[r²SCAN shifted to the HSE06 gap] Li2Np2VS6 (space group C2/m): onset of direct absorption at 10 per μm = 1.92 eV
[r²SCAN shifted to the HSE06 gap] monoclinic Cs₃ReCl₂F₆ (space group C2/m): onset of direct absorption at 10 per μm = 6.79 eV, direct absorption at 589 nm = 7.7 per μm
[r²SCAN shifted to the HSE06 gap] triclinic FrPt(SO₄)₂ (space group P1̄): onset of direct absorption at 10 per μm = 2.07 eV, direct absorption at 589 nm = 17 per μm
[r²SCAN shifted to the HSE06 gap] tetragonal CaPaAsO₂ (space group I4mm): onset of direct absorption at 10 per μm = 1.36 eV
[r²SCAN+rVV10 shifted to the HSE06 gap] monoclinic Na₃BiPu₂Se₆ (space group C2/m): onset of direct absorption at 10 per μm = 4.11 eV
[r²SCAN+rVV10 shifted to the HSE06 gap] monoclinic KGeVTe₃ (space group P2₁/m): onset of direct absorption at 10 per μm = 1.44 eV
[r²SCAN+U shifted to the HSE06 gap] TiV15O24 (space group P1): onset of direct absorption at 10 per μm = 1.76 eV
[r²SCAN+rVV10 shifted to the HSE06 gap] SrGeSe3 (space group P21/c): onset of direct absorption at 10 per μm = 2.06 eV, direct absorption at 589 nm = 12 per μm
[r²SCAN+rVV10 shifted to the HSE06 gap] tetragonal RbInSnCl₄ (space group I4mm): onset of direct absorption at 10 per μm = 2.74 eV
[r²SCAN+rVV10 shifted to the HSE06 gap] trigonal Rb₂SnSb₂Se₆ (space group P3̄): onset of direct absorption at 10 per μm = 2.33 eV
[r²SCAN+rVV10 shifted to the HSE06 gap] NbOF3 (space group Cmcm): onset of direct absorption at 10 per μm = 4.80 eV
[r²SCAN+rVV10 shifted to the HSE06 gap] triclinic C₃₀H₂₄N₄ (space group P1̄): onset of direct absorption at 10 per μm = 3.22 eV
[r²SCAN+rVV10 shifted to the HSE06 gap] Rb2Ce2US6 (space group C2/m): onset of direct absorption at 10 per μm = 5.12 eV
[r²SCAN+rVV10 shifted to the HSE06 gap] monoclinic K₃Y₂US₆ (space group C2/m): onset of direct absorption at 10 per μm = 1.52 eV
[r²SCAN shifted to the HSE06 gap] cubic Fr₃FeH₆ (space group Fm3̄m): onset of direct absorption at 10 per μm = 5.88 eV, direct absorption at 589 nm = 0.00 per μm, efficiency of an ideal solar cell 0.5 μm thick by direct absorption = 1.5 %
[r²SCAN+rVV10 shifted to the HSE06 gap] triclinic C₁₁H₁₁N₃O₄ (space group P1̄): onset of direct absorption at 10 per μm = 3.40 eV